{"compound": "the reaction CH3CH2OH* → CH3CHOH* + H* on Ru(0001) precovered with 5.9 Cl per nm²", "system": "1.02 nm² cell", "method": "harmonic transition-state theory on rev-vdW-DF2", "remark": "this method missed its lab check on clean surfaces' barriers; any barrier to entering the layer is left out", "base-10 logarithm of the reaction probability per incident gas molecule at 300 °C, if not blocked by the layer": -3.4}
{"compound": "third transition state in the aqueous cleavage of the Si-O bond of Si(OH)F2-OSi(OH)3 (a cluster model of SiO2) by HF with H3PO4", "system": "3 further explicit waters, etchant at 1 mol/L, its parts already together, associative path; at this point: Si-O breaks", "method": "ωB97M-V/SMD//B3LYP-D4", "Si-O Wiberg bond order (bond to the leaving group)": 0.24, "partial charge on the central Si from IAO population analysis [e]": 2.06, "IAO atomic charge on the departing O atom [e]": -0.88}